First-principles data

Calculations on O–O bond breaking (O2* → 2 O*) on Ir(111) at an acac precoverage of 3.1 per nm² (1.61 nm² cell, acac: acetylacetonate) with rev-vdW-DF2 (remark: the layer has a lower arrangement that the search missed; the barrier may be far too high, as the path may not begin at the reactant's lowest pose; counts from the reactant's rearranged layer; the top may be too high, as its layer is in a higher form than the reactant's; the search may have missed a lower arrangement of the layer) yield a d(O–O) at the saddle point for the bond being cleaved of 1.61 Å, a magnitude of the imaginary vibrational wavenumber at the saddle point, slab kept rigid of 367 cm⁻¹, a q_ads(TS), net Bader charge of -0.99 e and a ZPE correction to E_a,fwd of -0.04 eV.